DFT results

At the HSE06 level, a neutral missing Te atom (VTe) in Mo2SSe2Te (space group Pmn2_1) (24-atom cell, from the pure elements) (remark: doubtful: it includes the strain energy of another functional's geometry) shows a formation energy of 2.21 eV.
According to SOGGA11-X, a neutral missing Al atom (VAl) in AlKSiO4 (space group I-4) (28-atom cell) has a theoretical widest gap near the Fermi level of 3.817 eV, a theoretical gap between filled and empty levels of 1.883 eV, a net spin moment of the cell of 3 μB and a largest spin moment on one atom of 0.562 μB.
At the LDA level, Mo-site Sn (SnMo) in zinc molybdenum oxide (ZnMoO4) (space group P2/c) (1 in 4) shows a net spin moment of the cell of 1.999 μB and a largest spin moment on one atom of 0.489 μB.
At the optPBE-vdW level, Si-site Ge (GeSi) in IrSrSi (space group P2_13) (1 in 8) shows a density of states within about 0.4 eV of the Fermi level of 0.589 states/eV per atom.
At the MACE-MPA-0 (machine-learned potential) level, Ag3AuIn4Sn4 (space group P-43m) shows a transverse speed of sound in a polycrystal of 1.309 km/s and an elastic Debye temperature of 149.1 K.
According to HSE06, Al-site Ti (TiAl) in Al12W (space group Im-3) (8.33% Ti) has a density of states within about 0.4 eV of the Fermi level of 0.366 states/eV per atom.
At the PBEsol level, Ta-site In (InTa) (3-fold site) in AlTa3C2 (space group P6_3/mmc) (1 in 24) shows a density of states within about 0.4 eV of the Fermi level of 0.260 states/eV per atom.
At the AM05 level, a neutral missing Pt atom (VPt) in Al2Cu2PtRhTi2 (space group P-4m2) (32-atom cell, from the pure elements) (remark: doubtful: it includes the strain energy of another functional's geometry) shows a formation energy of 3.36 eV.